DFT results

1. In3Al3As2Sb4 in P3m1: r²SCAN lattice constant a 4.389 Å, lattice constant c 21.58 Å, density 4.899 g/cm³, mean distance to the nearest neighbour 2.644 Å